Simulation summary

formula  symmetry  functional  calculated band gap [eV]
Ta2Se2S  #11  HSE06  0.00
C16H13Cl2FN2OS  #2  HSE06  3.29